Calculated properties

AlTaO4 [I41md]
functional: HSE06@PBE
computed smallest direct gap: 4.617 eV

ordered CdSe0.5Te0.5 [R3m]
functional: MS2
remark: doubtful: it includes the strain energy of another functional's geometry
energy of formation: -0.47 eV/atom